{"formula": "tetragonal Mg(VO)2(PO4)2·4H2O", "sg": "I4/m, #87", "xc": "r2SCAN+U shifted to the HSE06 gap", "static refractive index n(0)": 1.66, "electronic part of the relative permittivity (εel)": 2.75, "n(589 nm)": 1.68, "long-wavelength birefringence": 0.126, "Δn(589 nm)": 0.130, "Abbe number": 50}
{"formula": "orthorhombic GdGePt", "sg": "Pnma, #62", "xc": "DFT-r2SCAN", "formation energy per atom [eV atom⁻¹]": -1.17}
{"formula": "tetragonal Al2SiU", "sg": "P4/mmm, #123", "xc": "DFT-r2SCAN", "average QTAIM atomic volume of U [Å^3]": 21.6, "average QTAIM atomic volume of Al [Å^3]": 15.1, "average QTAIM atomic volume of Si [Å^3]": 21.4}
{"formula": "Ba6Pd5O15", "sg": "C2", "xc": "DFT-HSE06", "calculated energy gap [eV]": 2.73}
{"formula": "rhombohedral La3S3Se", "sg": "R-3, #148", "xc": "r2SCAN+rVV10", "remark": "metallic, and in good metals electrons carry most of the heat", "ratio of bulk to shear moduli (K/G)": 2.15, "longitudinal acoustic velocity [km s⁻¹]": 4.69, "transverse wave speed cT [km s⁻¹]": 2.51, "mean sound velocity vm [km s⁻¹]": 2.81, "Debye characteristic temperature [K]": 277, "minimum phonon thermal conductivity [W m⁻¹ K⁻¹]": 0.59}
{"formula": "HoErY2N4", "sg": "P2/m", "xc": "DFT-r2SCAN", "electron effective mass for density of states calculations [mₑ]": 0.60, "effective density of states in the conduction band at 300 K [per cm³]": 1.2e+19, "splitting between the lowest and second-lowest conduction bands [eV]": 0.00, "hole effective mass [mₑ]": 0.51, "density-of-states mass md* for holes [mₑ]": 1.2, "valence band effective density of states Nv at 300 K [per cm³]": 3.4e+19}
{"formula": "tetragonal FeRh2Ru", "sg": "I4/mmm, #139", "case": "Mössbauer hyperfine parameters of 99Ru", "xc": "DFT-r2SCAN", "Ru Mössbauer shift δ (w.r.t. Ru metal) [mm/s]": -0.12, "Mössbauer quadrupole coupling of ruthenium [mm/s]": 0.12, "electric field gradient (EFG) Vzz at ruthenium nuclei [×10²¹ V/m²]": 1.50, "EFG asymmetry parameter η at the Ru site": 0.13}
{"formula": "rhombohedral Rb4Sc3Te8U", "sg": "R-3m, #166", "xc": "r2SCAN+rVV10", "CBM effective mass [mₑ]": 0.66}
{"formula": "monoclinic CrCs2F10H4", "sg": "P21/c, #14", "xc": "r2SCAN+U", "average volume per atom [Å³ per atom]": 14.6}
{"formula": "hexagonal AlSnZr6", "sg": "P-6m2, #187", "xc": "DFT-r2SCAN", "reflectance at 450 nm [%]": 55, "reflectance at 550 nm [%]": 54, "reflectance at 633 nm [%]": 56, "reflectance at 650 nm [%]": 55}
{"formula": "tetragonal B2Fe5Mn2Si", "sg": "P4/mbm, #127", "xc": "DFT-r2SCAN", "N(EF) [per eV per atom]": 0.33}
{"formula": "trigonal O6PaSiV", "sg": "P312, #149", "xc": "DFT-HSE06", "calculated energy gap [eV]": 2.76}
{"formula": "triclinic In2S2SeSi", "sg": "P-1, #2", "xc": "r2SCAN+rVV10", "linear pressure coefficient of Eg [meV/GPa]": -197, "calculated slope of Eg versus the natural logarithm of volume [eV]": 3.85, "calculated derivative of the smallest direct gap with respect to ln V [eV]": 3.67, "hydrostatic bulk modulus [GPa]": 19.5}
{"formula": "monoclinic As4HfNi2Pd2TiZr", "sg": "Pm, #6", "xc": "DFT-r2SCAN", "Ni 3d orbital occupancy per atom": 8.9, "DOS-weighted average of E − EF over occupied Ni 3d states [eV]": -2.25, "Pd 4d orbital occupancy per atom": 9.2, "DOS-weighted average of E − EF over occupied Pd 4d states [eV]": -3.74, "As 4s orbital occupancy per atom": 1.6, "DOS-weighted average of E − EF over occupied As 4s states [eV]": -12.12}
{"formula": "monoclinic Cl6Ge2Mn", "sg": "C2/m, #12", "xc": "r2SCAN+SOC", "anisotropy constant K [MJ/m³]": 0.021, "magnetocrystalline anisotropy energy [meV per magnetic atom]": 0.028}
{"formula": "monoclinic AgNb2S2Se4", "sg": "C2/m, #12", "xc": "r2SCAN+rVV10", "elastic stiffness constant C46 [GPa]": -2.5}